Computed values

At the r2SCAN+rVV10 level, the etch step (*CH2)(*O)2SiF + CH3F(g) → (*CH2)(*O)SiF2 + *OCH3 (CH3F breaking the Si-O back bond; CH2 in place of one of the site's O neighbours) on hydroxylated α-cristobalite SiO2(101) (4.9 OH/nm², single silanols) (1.63 nm² supercell) shows a length of the new Si-F bond in the product of 1.61 Å and a length of the new O-C bond in the product of 1.45 Å.
At the r2SCAN+rVV10 level, the etch step F(g) → F (on the site's own Si), with the surface's Si-Si parted (the first reaction of F• near the Si-Ge dimer bond of (*GeF)(*Si)2SiF) on Si0.5Ge0.5(100)-2×1 capped with one F per dimer atom (r(Si–F) 1.59 Å, r(Si–Si) 2.35 and 2.36 Å, r(Si–Ge) 2.47 Å in the initial state, 1.22 nm² cell) (remark: its electronic state is in doubt; one random arrangement of the alloy) shows a length of the new Si-F bond in the product of 1.59 Å.
At the r2SCAN+rVV10 level, the etch step (*N)(*O)2Si(NH2) + HF(g) + HF(g) → (*O)2SiF(NH2) + *NH + HF(g) (HF breaking the Si-N back bond, with a second HF as the proton's relay) on NH2/OH/NH-terminated a-Si2N2O (1.7, 3.4 and 3.4 groups/nm², respectively) (at the Si atom initially bonded to two O (1.63, 1.64 Å) and two N (1.71, 1.72 Å), 1.72 Å bond cleaved, 1.18 nm² surface cell) (remark: its edge-sharing tetrahedra may be unusually reactive; one patch of a glass that a learned potential made; one site of one small amorphous model; the surface is metastable, as it has a lower form) shows a length of the new Si-F bond in the product of 1.62 Å and a length of the new N-H bond in the product of 1.01 Å.